Task: estimate the r²SCAN result for Ba₂Y₂O₅ [C2/m] (uniaxial strain ε = -3% along [100]).
Answer: static dielectric constant ε0 16

Q: What does PBEsol give for BeZnTe₂ [Pmn2₁] (uniaxial strain ε = -2.4% along [001])?
A: The static dielectric constant ε0 is 10.

Q: What does PBEsol give for Cd₂Zn₅S₄Se₃ [R3m] (remark: doubtful)?
A: The static dielectric constant ε0 is 10.

Q: What does PBEsol give for ordered Zn₀.₇₅Cd₀.₂₅S [P4̄3m]?
A: The static dielectric constant ε0 is 9.